Simulation summary

Task: estimate the HSE06 on r2SCAN+rVV10 geometries result for a free-standing rutile (P42/mnm) GeO₂(110) slab with 3 cation layers (adsorbate-free) (remark: not checked against measurements).
Answer: γ_surf (mean of both faces) 1.14 J/m^2, energy difference ΔE relative to the bulk tetragonal rutile (P42/mnm) phase 425.2 meV per cation and magnitude of the vacuum potential step across the slab 0.00 eV

Q: What does one-shot HSE06 on r2SCAN+rVV10 orbitals and geometries give for an unsupported 5-cation-layer ZrO₂ (111) slab cleaved from the cubic Fm-3m phase (at -3% biaxial strain, bare, held to its symmetry) (remark: not checked against measurements; keeps its phase only while its symmetry is held)?
A: The γ_surf (mean of both faces, relative to the equally strained crystal) is 0.67 J/m^2 and the excess energy over the strain-free bulk monoclinic polymorph (P21/c) is 405.8 meV per cation.

Task: estimate the one-shot HSE06 on r2SCAN+rVV10 orbitals and geometries result for a free-standing α-PbO₂-type (Pbcn) TiO₂(001) slab with 6 cation layers (Miller indices referred to a 4.5 × 5.5 × 4.9 Å cell, clean surface) (remark: not checked against measurements).
Answer: γ_surf (mean of both faces) 1.16 J/m^2

Q: What does PBEsol on r2SCAN+rVV10 geometries give for a free-standing (010) slab of polar orthorhombic (Pca21) HfO₂ with 6 cation layers (polar axis along c, 1 HCl adsorbed on each surface per 26 Å² cell) (remark: not checked against measurements)?
A: The γ_surf (mean of both faces, relative to the crystal and free HCl at 0 K) is 0.73 J/m^2, the relative energy ΔE taking the bulk m-phase (P21/c) and isolated HCl at 0 K as zero is 261.2 meV per cation, the ΔE_bulk of the parent phase relative to the m-phase (P21/c) is 60.0 meV per cation and the ΔE_ads per HCl vs. the bare slab (exothermic if negative) is -1.939 eV.

Task: estimate the rev-vdW-DF2 result for the (100) surface of IrSi (iridium monosilicide) [Pnma, orthorhombic] (outer planes as cut: Ir2/Si/Si/Ir2 at depths of 0.0/1.0/1.8/2.8 Å, axes: 5.6 × 3.3 × 6.3 Å) (remark: not checked against measurements).
Answer: γ_surf (at mid-range chemical potentials) 3.26 J/m^2, γ_surf (Si-poor limit) 2.97 J/m^2 and γ_surf (Si-rich limit) 3.56 J/m^2

Q: What does r2SCAN on r2SCAN+rVV10 geometries give for a free-standing (100) slab of monoclinic (P21/c) Hf₀.₅Zr₀.₅O₂ with 6 cation layers (alternating Hf/Zr layers, coverage of 2 HCl per 27 Å² surface cell on each side) (remark: not checked against measurements)?
A: The γ_surf (mean of both faces, relative to the crystal and free HCl at 0 K) is -0.17 J/m^2, the relative energy ΔE taking the bulk m-phase (P21/c) and isolated HCl at 0 K as zero is -48.3 meV per cation and the ΔE_ads per HCl vs. the bare slab (exothermic if negative) is -1.717 eV.

Task: estimate the RPBE//rev-vdW-DF2 result for the (110) surface of Mo₅Si₃ (pentamolybdenum trisilicide) [I4/mcm, tetragonal] (outer planes as cut: Mo2/Si/Mo2/Si2 at depths of 0.0/0.9/1.0/2.1 Å, axes: 9.7 × 9.7 × 4.9 Å) (remark: not checked against measurements).
Answer: γ_surf (at mid-range chemical potentials) 2.83 J/m^2

Task: estimate the RPBE on rescaled PBEsol geometries result for the (375) surface of TiN (titanium nitride) [Fm3̄m, cubic] (unreconstructed, vicinal to N-ended (111), lowest-energy edge termination in PBEsol at midway chemical potentials, whose least coordinated atom is N with 3 neighbours, with 1 fewer N atom per period than the crystal and its terraces would have) (remark: not checked against measurements).
Answer: γ_surf (chemical potentials midway between the pure elements' limits) 2.24 J/m^2